crystal & symmetry & system & functional & remark & result \\
\hline
ordered Sc0.25In0.25Al0.5N & P2/m & - & DFT (PBEsol) & doubtful & hole mass (harmonic mean over directions) 0.538 m_e \\
ordered Sc0.25Ga0.5Al0.25N & P-42m & at p = 12 GPa & GW (G₀W₀@PBE) & - & calculated band gap 4.08 eV \\